1. wurtzite zinc monosulfide, (10-10)-oriented surface, slab thickness = 6.6 Å: PET-OMAD-S (machine-learned potential) surface energy γ 0.45 J m-2
2. orthorhombic InGa3Al2P6 (No. 25), neutral phosphorus-site vacancy (VP) (site 3 of 4), 24-atom host supercell: DFT-PBEsol (remark: doubtful: the moment doesn't fit the electron count, so bands are partly filled on this k-mesh) net spin magnetisation per cell 0.570 μ_B, maximum local spin moment 0.063 μ_B